First-principles data

GGA-PBEsol gives the (110) surface of Mo6C5 (space group C2/m) (13.2 Å film) an average nearest-neighbor distance of 2.041 angstrom, a distance between the top and bottom atomic planes of the slab of 11.73 angstrom and a closest atom–atom distance of 1.939 angstrom.